DFT results

formula & system & functional & remark & result \\
\hline
interstitial H near the interface of SiO$_{2}$ on Si$_{0.5}$Ge$_{0.5}$(001) strained to Si & 0.6 Å inside a-SiO$_{2}$ from interface 1, Si coordination number 1 (q = +1) and 1 (q = -1) & HISS & one site in one model; includes a wider rearrangement of the stack; its rebonding leaves an atom further out short of a bond; the same calculation in HSE06 missed its lab check & effective correlation energy U_eff at charge state 0 0.44 eV \\
nitrogen vacancy (V_N) in the vicinity of the Si$_{3}$N$_{4}$/GaN(1$\bar{1}$00) interface & a-Si$_{3}$N$_{4}$ side, 2.5 Å from interface 2, site with 3 Si nearest neighbors & HSE & one site in one model; not converged with the cell's size; this method missed its lab check & effective correlation energy U_eff at charge state +2 -0.80 eV \\
gallium on the arsenic site near the interface of Al$_{2}$O$_{3}$ on cation-terminated In$_{0.5}$Ga$_{0.5}$As(001) & d = 2.6 Å from interface 1 on the In$_{0.5}$Ga$_{0.5}$As side, upper In$_{0.5}$Ga$_{0.5}$As (001) face with cation termination contacting Al$_{2}$O$_{3}$, 2×Ga + 2×In coordination & HSE & one site in one model; includes a wider rearrangement of the stack; not converged with the cell's size; its depth differs with its charge; this method missed its lab check & effective correlation energy U_eff at charge state +1 -0.67 eV; effective correlation energy U_eff at charge state 0 1.30 eV \\
oxygen vacancy (V_O) in the vicinity of the HfO$_{2}$/GaN(0001) interface & N-face (000$\bar{1}$) GaN/a-HfO$_{2}$ interface 2, site 4.7 Å into the HfO$_{2}$, bonded to 3 Hf & r²SCAN & one site in one model; not converged with the cell's size; a lower structure may be missing; the same calculation in HSE06 missed its lab check & effective correlation energy U_eff at charge state +1 -0.51 eV \\
O at an interstitial site in amorphous In-Ga-Zn oxide (In:Ga:Zn = 2:1:2 at. ratio) & at a site where it rests at charge 0 as a peroxide ion, with O bonded to Ga at 1.97 Å, In at 2.24 Å, and O bonded to Zn at 1.98 Å, Zn at 2.00 Å, Zn at 2.43 Å & r²SCAN & a learned potential made the glass; not checked against measurements, and a related check on crystals missed; a single hole may be bound too weakly; one site in one model; a lower form exists; includes a lasting rearrangement of the glass & effective correlation energy U -0.47 eV \\
interstitial In near the interface of amorphous HfO2 on amorphous In3GaZn2O8 & 0.5 Å into the amorphous HfO2 from interface 1, bonded to 5 O at charge +3, bonded to 5 O + 1 Zn at charge +1 & TASK & one site in one model; includes a wider rearrangement of the stack; the defect moves or rebonds away from this site; not converged with the cell's size; the same calculation in HSE06 missed its lab check & effective correlation energy U_eff at charge state +2 -1.81 eV \\
O interstitial near the SiO$_{2}$/4H-SiC(11$\bar{2}$0) interface & depth 3.5 Å in amorphous SiO$_{2}$ measured from interface 1, bonds to 1 O and 1 Si in the +1 charge state and to 2 Si in the -2 state & HISS & one site in one model; the defect moves or rebonds away from this site; not converged with the cell's size; the same calculation in HSE06 missed its lab check & effective correlation energy U_eff at charge state 0 2.49 eV \\
a P vacancy near the interface of pseudomorphic In0.5Ga0.5P on GaAs(001) & 3.5 Å into the In0.5Ga0.5P from interface 1, at a site bonded to 2 Ga + 2 In & TASK & one site in one model; the same calculation in HSE06 missed its lab check & effective correlation energy U_eff at charge state 0 0.11 eV \\
Mo replacing Si near the interface of amorphous SiO$_{2}$ on a single MoS$_{2}$ layer & a-SiO$_{2}$ side, 3.1 Å from interface 2, site with 4 O nearest neighbors & r²SCAN+rVV10 & one site in one model; includes a wider rearrangement of the stack; the defect moves or rebonds away from this site; not converged with the cell's size; the same calculation in HSE06 missed its lab check & effective correlation energy U_eff at charge state 0 2.06 eV \\
Ge vacancy near the interface of pseudomorphic Ge on Si(001) & d = 3.6 Å into Ge from interface 1, 4 bonded Ge neighbours & HSE & one site in one model; this method missed its lab check & effective correlation energy U_eff at charge state -1 0.20 eV \\
an As vacancy near the interface of Al2O3 on As-terminated GaAs(001) & 3.6 Å into the GaAs from interface 1, the upper As-terminated (001) face of GaAs against Al2O3, at a site bonded to 4 Ga & r²SCAN & one site in one model; includes a wider rearrangement of the stack; the defect moves or rebonds away from this site; the same calculation in HSE06 missed its lab check & effective correlation energy U_eff at charge state +2 -0.66 eV; effective correlation energy U_eff at charge state +1 1.11 eV \\
Al vacancy near the interface of SiO$_{2}$ on the polar faces of Al$_{0.25}$Ga$_{0.75}$N & site 3.1 Å inside Al$_{0.25}$Ga$_{0.75}$N from interface 1, where the metal face (0001) of Al$_{0.25}$Ga$_{0.75}$N meets SiO$_{2}$, with 4 N nearest neighbours & HISS & one site in one model; a broken-symmetry spin state; the same calculation in HSE06 missed its lab check & effective correlation energy U_eff at charge state 0 0.45 eV \\